formula & space group & system & theory & remark & apparent carrier concentration from the magnitude of the mean Hall coefficient at 295 K [×10²² cm⁻³] & Hall mobility μH at 295 K per nanometer of mean free path [cm²/(V s)] \\
\hline
MoSi2-type Hf2Cu & I4/mmm & r2SCAN structure & LAK + Boltzmann transport with a constant mean free path & the same calculation in r2SCAN missed its lab check & 1.44 & 2.35 \\
antiperovskite Sc₃SnC & - & r2SCAN-relaxed structure & PBEsol + Boltzmann transport with a constant mean free path & the same calculation in r2SCAN missed its lab check & 1.49 & 2.11 \\
ZrSi2-type HfSi₂ & - & r2SCAN-optimized geometry with lattice parameters c < a < b & PBEsol + Boltzmann transport with a constant mean free path & the same calculation in r2SCAN missed its lab check; so anisotropic that a polycrystal's value can lie far from the mean & 0.410 & 7.09 \\
Pd₃Pb₂As & Cmc2₁ & structure relaxed with r2SCAN, axes chosen so that a > b > c & r²SCAN + Boltzmann transport with a constant mean free path & this method missed its lab check & 1.77 & 1.46 \\
Ni2VAl & Fm-3m & r2SCAN structure & PBEsol + Boltzmann transport with a constant mean free path & the same calculation in r2SCAN missed its lab check; the lattice has imaginary phonons at 295 K in one or more functionals & 4.57 & 1.33 \\
Hf₃Ge₂ & P4/mbm & r2SCAN-relaxed structure & r²SCAN + Boltzmann transport with a constant mean free path & this method missed its lab check & 3.74 & 1.04 \\
BaMg₄Si₃ & P4/mmm & r2SCAN-relaxed structure & LAK + Boltzmann transport with a constant mean free path & the same calculation in r2SCAN missed its lab check; its Fermi surface is small, so slight doping could change this greatly & 0.0380 & 7.47 \\
low-temperature Ni₃Sn₂ & - & r2SCAN cell and atomic positions, with c > a > b & HSE06 + Boltzmann transport with a constant mean free path & the same calculation in r2SCAN missed its lab check & 3.62 & 1.23 \\
LaZn2Al2 & I4/mmm & r2SCAN structure & PBEsol + Boltzmann transport with a constant mean free path & the same calculation in r2SCAN missed its lab check & 1.03 & 3.46 \\
NaAlSi & P4/nmm & r2SCAN-relaxed structure & PBEsol + Boltzmann transport with a constant mean free path & the same calculation in r2SCAN missed its lab check; so anisotropic that a polycrystal's value can lie far from the mean & 0.0977 & 11.1 \\
MoNiP₈ & P-31c & r2SCAN-relaxed structure & PBEsol + Boltzmann transport with a constant mean free path & the same calculation in r2SCAN missed its lab check; the mean Hall coefficient's sign depends on the scattering that is assumed & 0.421 & 2.38 \\
LiTl & Pm-3m & r2SCAN-relaxed structure & LAK + Boltzmann transport with a constant mean free path & the same calculation in r2SCAN missed its lab check & 47.3 & 0.153 \\
L10 CuAu & P4/mmm & r2SCAN-relaxed structure & PBEsol + Boltzmann transport with a constant mean free path & the same calculation in r2SCAN missed its lab check; the lattice has imaginary phonons at 295 K in one or more functionals & 11.3 & 0.687 \\
LaIrGe₃ & I4mm & r2SCAN-relaxed structure & LAK + Boltzmann transport with a constant mean free path & the same calculation in r2SCAN missed its lab check & 3.92 & 0.730 \\
C14 Laves phase ZrRe₂ & - & r2SCAN-relaxed structure & r²SCAN + Boltzmann transport with a constant mean free path & this method missed its lab check; the bands' parts of the mean Hall coefficient nearly cancel, so unequal scattering could change even its sign & 9.58 & 0.564 \\
LiCu₂Ge & Fm-3m & r2SCAN-relaxed structure & HSE06 + Boltzmann transport with a constant mean free path & the same calculation in r2SCAN missed its lab check & 3.83 & 1.73 \\